Simulation summary

1. CaIr2SiGe [P4/nmm], (100) surface, 6.2 Å film: r2SCAN meta-GGA theoretical Eg 0.0 eV
2. Ca2Ni4InSb3 [P-4m2], neutral Ca vacancy, 30-atom cell, from the pure elements: DFT (PBEsol) E_form 3.3 eV
3. AuAgC4N4 [P2/c, monoclinic], Se replacing N (site 2 of 2), sublattice concentration 1/16: DFT (PBEsol) substitution energy 2.1 eV
4. Ca5Ir3O12 [P-62m, hexagonal], Sr replacing Ca (6-fold site), sublattice concentration 1/10: mBEEF (remark: doubtful: it includes the strain energy of another functional's geometry) substitution energy 0.3 eV
5. ordered Zn0.5Cd0.5SnO3 [R3, rhombohedral]: HSE06 hybrid DFT isotropic shear modulus μ (Hill approximation) 82.89 GPa, Young's modulus (Voigt–Reuss–Hill average) 216.9 GPa, energy relative to the composition-weighted average of CdSnO3 and ZnSnO3 in their R3c forms 13.95 meV per atom, isotropic Poisson ratio (VRH) 0.308, polycrystalline longitudinal sound velocity 6.451 km s⁻¹, transverse wave speed cT in a polycrystalline solid 3.398 km s⁻¹
6. Sr2TiRuO6 [Fm-3m, cubic], Al replacing Ru, sublattice concentration 1/4: HSE06 hybrid DFT total magnetic moment per cell 7 μB, largest local magnetic moment (spin contribution) 1.679 μB
7. NiAl2O4 [I4_1/amd, tetragonal], Rh replacing Ni, sublattice concentration 1/4: BEEF-vdW (remark: doubtful: it includes the strain energy of another functional's geometry) substitution energy 2.1 eV
8. Fr2NaTlCl6 [Fm-3m, cubic], neutral Tl antisite on the Na site, supercell of 40 atoms: DD-PBE0 (remark: doubtful) theoretical largest energy gap near the Fermi level 3.577 eV
9. AgBSe2 [P-1]: GW (G₀W₀@r2SCAN) theoretical Eg 2.1 eV
10. MgBe2N2 [P-3m1], (10-11) surface, 11.4 Å film: TASK (remark: doubtful) theoretical Eg^dir 3.665 eV
11. BaTi4O6 [P4/mmm, tetragonal], neutral O vacancy (6-fold site), supercell of 33 atoms: MGGAC near-Fermi-level density of states (DOS, window half-width ≈ 0.4 eV) 0.434 states/eV per atom
12. ordered Sn0.75Ge0.25Se [Pm, monoclinic], Te replacing Se (site 1 of 4), sublattice concentration 1/16: optB86b-vdW (remark: doubtful: it includes the strain energy of another functional's geometry) substitution energy 0.4 eV
13. (1 0 0) Zn3Sb2 surface [P-1, triclinic], 8.4 Å thick film: HSE06 hybrid DFT theoretical Eg 1.0 eV
14. MnO [P4_2/mmc, tetragonal]: HSE06 hybrid DFT total magnetic moment per atom 2.5 μ_B/atom
15. Sc3ZrSb2 [P-4m2, tetragonal], neutral Zr self-interstitial, supercell size: 24 atoms, reference: pure elements: vdW-DF3-opt2 (remark: doubtful: it includes the strain energy of another functional's geometry) E_form 2.6 eV
16. InGa7AsP7 [Pm], middle pair: evGW@r2SCAN theoretical largest energy gap near the Fermi level 1.874 eV, theoretical energy gap between occupied and unoccupied states 1.874 eV